Ni(VO)2(PO4)2·4H2O [I4/m] / r2SCAN+U / energy of a vacancy of O in a face: 4.42 eV
spinel MnFe2O4 [Fd-3m] / r2SCAN+U / energy of a vacancy of O in a face: 2.94 eV
α-Fe2O3 [R-3c], element: O, face: (0 1 2) / r2SCAN+U / energy of a vacancy of O in a face: 2.91 eV
Ca2ZnSi2O7 [P-421m] / DFT (r2SCAN) / energy of a vacancy of O in a face: 5.28 eV